First-principles data

1. Al2O3 (R-3), +2% uniaxial strain along [0001]: r2SCAN average high-frequency dielectric constant 2.968, static refractive index n(0) averaged over directions 1.723, birefringence Δn (ne − no) -0.029; vs experimental value: unstrained Al2O3 (R-3c): electronic permittivity 3.1 (single crystal, 300 K); unstrained Al2O3 (phase not stated): refractive index 1.768 (wavelength and polarisation not clearly stated), size of the birefringence 0.008
2. In2PCl (P-6m2, #187): rev-vdW-DF2 a 4.182 Å, c lattice constant 17.84 Å, ρ 3.640 g cm⁻³, nearest-neighbor distance averaged over all atoms 2.666 Å, shortest In–neighbor distance in the first coordination shell 2.487 Å, largest In–ligand distance in the first coordination shell 2.846 Å